| Formula | Space group | Case | Functional | Remark | Result |
|---|---|---|---|---|---|
| amorphous SiO2 with 4.1×10¹⁴ OH/cm² | - | reaction O-H* + AlCl3 → O-AlCl2* + HCl (first ligand exchange), 1.45 nm² slab cell | HSE06-D3(BJ)//r2SCAN+rVV10 | r2SCAN+rVV10 missed its lab check on barriers; a lower path may exist; one patch of a glass that a learned potential made | activation energy from the adsorbed state 0.80 eV; ΔE‡ measured from the infinitely separated reactants -1.13 eV; reverse barrier from the adsorbed products 0.08 eV; energetic span δE, max(Ej − Ei) with state j after state i, desorption included 1.01 eV |
| the reaction BH2Cl* → BHCl* + H* on Rh(211) | - | - | harmonic transition-state theory on RPBE//rev-vdW-DF2 | - | log10 of the backward rate constant in site⁻¹ s⁻¹ at 300 °C and unit coverages 9.7; log₁₀ of the surface reaction probability per collision from the gas phase at 300 °C 0.0 |
| Cu_4/α-Al2O3(0001) (fluorinated surface, 15.3 bridging F nm⁻²) | - | lowest-energy structure found, unreacted with the surface | r2SCAN+rVV10 | this method missed its lab check | energy gain per atom on clustering of isolated adatoms (positive if clustering is favourable) 1.69 eV; single-atom removal energy, referenced to an isolated adatom on the surface 2.67 eV; E_form per atom (vs. bulk metal) 2.31 eV; Eb = (E_slab + n E_atom − E_cluster/slab)/n 1.83 eV; splitting energy into 2-atom + 2-atom adsorbed clusters 2.02 eV |
| wurtzite AlN | P63mc | interstitial Ni, neutral, averaged over directions | PBEsol (partly with r2SCAN force constants) + T-matrix and Boltzmann transport | the same calculation in r2SCAN missed its lab check | lattice thermal conductivity at 300 K for a defect concentration of 1 × 10¹⁷ cm⁻³ 312 W/m-K; lattice thermal conductivity κL (300 K, 1e18 defects/cm³) 304 W/m-K; phonon contribution to the thermal conductivity at 300 K with 1 × 10¹⁹ defects per cm³ 256 W/m-K; lattice contribution to the thermal conductivity at 300 K with 1 × 10²⁰ defects per cm³ 138 W/m-K; lattice thermal conductivity (LTC) with 1 × 10^21 defects/cm^3 at T = 300 K 45.7 W/m-K |
| calcium- and germanium-codoped wurtzite GaN, with 8.33% and 8.33% of cation sites occupied, respectively | - | fully relaxed, single Ga40Ca4Ge4N48 SQS | r2SCAN+rVV10 | - | Ga effective coordination number 3.9; average bond distance of Ga to its bonded neighbors 1.946 Å; Ca effective coordination number 4.0; average bond distance of Ca to its bonded neighbors 2.239 Å; Ge effective coordination number 3.9; average bond distance of Ge to its bonded neighbors 1.891 Å |
| Ru(C2H5)Cp(CO)2 adsorbed on Ru(0001) | - | - | RPBE//rev-vdW-DF2 | the same calculation in rev-vdW-DF2 missed its lab check | Ead (negative = bound) -0.34 eV; formation energy relative to Ru(s), CH4(g), H2O(g) and H2(g) 11.76 eV |
| bare W(110) | - | reaction HfCl4 → HfCl3* + Cl* at a full inhibitor layer of bis(dimethylamino)dimethylsilane (bound by SiMe2(NMe2)2 → SiC4H12N* + C2H6N*; 1.3 per nm²), 1.48 nm² cell, gas at 10 Pa | transition-state theory on optB88-vdW//r2SCAN+rVV10 | not checked against measurements; from a constrained structure, not a true saddle; the inhibitors move aside, over an unknown barrier; the product can fall back, so it assumes a further step that takes 1 s; the top may be a constrained point on the way into the layer; with estimated vibrations | log10(r_net / s⁻¹) per site at 150 °C, competing reactions neglected -5.1; log10(r_net / s⁻¹) per site at 250 °C, competing reactions neglected -6.8; log10(r_net / s⁻¹) per site at 350 °C, competing reactions neglected -8.0 |
| surface-fluorinated wurtzite ZnO(10-10), θ(F) = 11.9 nm⁻² | - | reaction Zn* + 2 F* + DME(g) → Zn vacancy + ZnF2(DME)(g) (DME = 1,2-dimethoxyethane) at a top Zn atom (originally bonded to 4 F and 1 O), lateral cell area of 1.34 nm² | RPBE//r2SCAN+rVV10 | not checked against measurements; the surface is metastable, as it has a lower form | overall reaction energy per removed atom 0.94 eV |
| reaction Ni(iPr-amd)* → Ni(CH3CH(CH3)NC(CH2)NCH(CH3)CH3)* + H* on Si-terminated NiSi2(111) | - | iPr-amd: N,N'-diisopropylacetamidinate | harmonic transition-state theory on optB88-vdW//rev-vdW-DF2 | the same calculation in rev-vdW-DF2 missed its lab check on barriers; the barrier may be too low, as DFT didn't follow the whole path | log10 of the forward rate constant in s⁻¹ at 200 °C -1.2; log10 of the forward rate constant in s⁻¹ at 300 °C 1.2; log10 of the forward rate constant in s⁻¹ at 400 °C 2.9; log10 of the backward rate constant in site⁻¹ s⁻¹ at 300 °C and unit coverages 6.9 |
| RhAl | Pm-3m | free-standing 1.05 nm thick (110) film, 5 atomic layers, with 8 H atoms/nm² adsorbed in an ordered layer on the top face, 300 K, current along [001] | RPBE on rescaled r2SCAN geometries | not checked against measurements | ballistic conductance per width G/W at -0.2 eV relative to the Fermi level 8.49 G₀/nm; ballistic conductance per width G/W at -0.1 eV relative to the Fermi level 8.00 G₀/nm; ballistic conductance per width G/W at +0.1 eV relative to the Fermi level 7.13 G₀/nm; ballistic conductance per width G/W at +0.2 eV relative to the Fermi level 7.22 G₀/nm |
| the gas-phase dissociative ionization e⁻ + Sb(SiH3)2 → Sb(SiH3) + SiH3⁺ + 2 e⁻ | - | - | r2SCAN-D4//ωB97X-D3(BJ) | not checked against measurements | thermochemical threshold at 0 K 10.59 eV |
| amorphous phase of In-Ga-Zn-O with 3:1:1 cation stoichiometry | - | O atom (bonded to 4 In at 2.14 to 2.35 Å), quenched structure 3, no defects | r2SCAN with semicore states | such values missed their lab check; a learned potential made the glass; the sign means little, as η is near 1 | ¹⁷O QCC (C_Q) -2.79 MHz |
| the reaction Sc(acac)3* + H* → Sc(acac)2* + Hacac* on Al/Sc-terminated Al3Sc(111) | - | Hacac: acetylacetone (enol), acac: acetylacetonate | harmonic transition-state theory on optB88-vdW//rev-vdW-DF2 | the same calculation in rev-vdW-DF2 missed its lab check on barriers; DFT didn't follow the whole path | log10(kf/s⁻¹) at 200 °C, per site at unit coverages -8.3; log10(kf/s⁻¹) at 300 °C, per site at unit coverages -4.5; log10(kf/s⁻¹) at 400 °C, per site at unit coverages -1.8; log10 of the backward rate constant in site⁻¹ s⁻¹ at 300 °C and unit coverages 7.6 |
| a-HfO2 between ruthenium (0001) contacts | - | Hf atom (bonded to 5 O at 2.09 to 2.21 Å and 1 Ru at 2.69 Å; 2.5 Å into the amorphous HfO2 from the electrode's outer plane) in a stack | PBEsol ΔSCF on r2SCAN geometries | atoms' shifts narrowly missed their lab check; one small model of the interface; the stack has a lower, rebuilt form; the shift's zero is unsure by a few tenths of an eV; the frozen core made Hf's shifts 21% too large in test molecules | Hf 4f peak shift toward higher binding energy from the average position in a-HfO2 at 3 to 5.5 Å from the metal surface -0.27 eV; initial-state Hf 4f core-level BE shift (zero at the mean line 3–5.5 Å from the metal in amorphous HfO2) 0.28 eV; screening contribution to the Hf 4f binding energy shift relative to the average at 3–5.5 Å from the metal in amorphous HfO2 -0.55 eV |
| MgAg2Zn intermetallic | Fm-3m, No. 225 | monocrystalline with (111) top facet, current flow along [10-1], zero surface specularity | r2SCAN + a Boltzmann size-effect model | not checked against measurements; its bulk resistivity comes from a calculation that missed its lab check | resistivity at 295 K for a film thickness of 5 nm 13.9 μΩ·cm; resistivity at 295 K for a film thickness of 10 nm 9.46 μΩ·cm; resistivity at 295 K for a film thickness of 20 nm 7.02 μΩ·cm |
| elementary step NH3* + I* → NH2* + HI* on Al/Ir-terminated IrAl(110) | - | - | harmonic transition-state theory on RPBE//rev-vdW-DF2 | - | log10(kf/s⁻¹) at 200 °C, per site at unit coverages -5.9; log10(kf/s⁻¹) at 300 °C, per site at unit coverages -2.9; log10(kf/s⁻¹) at 400 °C, per site at unit coverages -0.7; log10 of the backward rate constant in site⁻¹ s⁻¹ at 300 °C and unit coverages 11.1 |
| dissociation of adsorbed Mo(cyclo[C(CHCH3)CHCHCHCH]) into Mo* and cyclo[C(CHCH3)CHCHCHCH]* on Mo(110) | - | - | optB88-vdW//rev-vdW-DF2 | the same calculation in rev-vdW-DF2 missed its lab check; the barrier may be far too high, as the path may not begin at the reactant's lowest pose | ETS − EIS, with the adsorbed reactant as initial state 0.23 eV |
| (OH + H)/Si0.5Ge0.5(100) (Si–OH and Ge–H on each dimer, alternate sides of the row) | - | O atom (in CO2; bonded to C, and to Si of the surface) of reacted CO2 (inserted into a surface Ge-Si bond), adsorption density 0.82 nm⁻² | HSE06 ΔSCF on r2SCAN+rVV10 geometries | one random arrangement of the alloy; other products may be lower | O 1s core-level binding energy (CLBE, from the surface's pre-adsorption vacuum level, aligned to one measured peak) 536.60 eV |
| copper (Cu) | Fm-3m, No. 225 | Al_Cu–Cl_Cu defect pair, d = 5.10 Å vs 5.05 Å on the ideal lattice, 1 host neighbor in common, 108-site cell | r2SCAN | - | relaxation volume difference ΔΩ_rel (pair minus sum of isolated defects) -0.1 Å³; largest displacement among the host lattice atoms 0.09 Å; Al Bader charge 1.78 e; nearest Al–Cu separation 2.49 Å; displacement of Al from the ideal lattice site 0.04 Å; Cl Bader charge -0.61 e |
| amorphous Si3N4 with 4.3 NH2 and 4.3 NH per nm² | - | reaction [C5H7O2]* + Ru(chd)(CO)3 → [C5H7O2]Ru(chd)(CO)2* + CO (Ru(chd)(CO)3 = tricarbonyl(1,3-cyclohexadiene)ruthenium) at a full inhibitor layer of acetylacetone (enol) (bound by Hacac + NH2* → C5H7O2* + NH3; 3.4 per nm²), less one molecule per cell,, 1.16 nm² cell | rev-vdW-DF2//r2SCAN+rVV10 | not checked against measurements; its edge-sharing tetrahedra may be unusually reactive; one patch of a glass that a learned potential made; the slab has a lower form | reaction energy from the separated reactants to the adsorbed products 0.87 eV |
| clean monoclinic HfO2(001) | - | ordered monolayer of the thiol C11H24OS (R-SH → RS* + H*, R = 11-hydroxyundecyl, H* on a surface anion) | BEEF-vdW on rev-vdW-DF2 geometries | this kind of calculation missed its lab check; at one density or more, includes a rearrangement of the surface | optimal packing density in terms of energy per molecule, comparing 2.53 and 3.79 2.53 molecules/nm² |
| Ta on W's site in free-standing monolayer WSSe (Janus 2H) | - | - | rev-vdW-DF2 | such values missed their lab check | acceptor ionization energy (0/-) 0.47 eV; (0/-) level's depth below the conduction band minimum 1.28 eV; absolute (0/-1) transition level (vacuum level = 0) -5.17 eV |
| MoSi2(10-11) surface reaction Mo(OH)* → MoO* + H* (hexagonal crystal structure, Si-terminated slab) | - | - | harmonic transition-state theory on r2SCAN+rVV10//rev-vdW-DF2 | the same calculation in rev-vdW-DF2 missed its lab check on barriers | log10 of the forward rate constant in s⁻¹ at 200 °C 3.0; log10 of the forward rate constant in s⁻¹ at 300 °C 4.6; log10 of the forward rate constant in s⁻¹ at 400 °C 5.7; log10 of the backward rate constant in site⁻¹ s⁻¹ at 300 °C and unit coverages 2.4 |
| clean RuAl(110) surface | - | Cl atom (bonded to Al and 2 Ru of the surface) of reacted MoOCl4 (split into Cl3MoO (on Al and Ru) and Cl (on Al and Ru)), adsorption density 1.00 nm⁻² | RPBE ΔSCF on r2SCAN+rVV10 geometries | not checked against measurements; other products may be lower | ΔEB(Cl 2p3/2) relative to Mo-bonded Cl in MoOCl4 gas with the surface's pre-adsorption work function added -2.35 eV |